With HSE06, we obtain for B on Si's site next to interstitial Cr in diamond cubic Si (Fd-3m) (charge +1, spin 2, about Cs symmetry, nucleus: Si with 4 Si at 2.35 to 2.45 Å and 1 Cr at 2.50 Å, 2.5 Å from the atom with the most spin) a net spin on the atom (in its Voronoi cell) of 0.054 electrons, a net s spin on the atom (in its PAW sphere) of -0.003 electrons, a net p spin on the atom (in its PAW sphere) of 0.004 electrons and a net d spin on the atom (in its PAW sphere) of 0.007 electrons.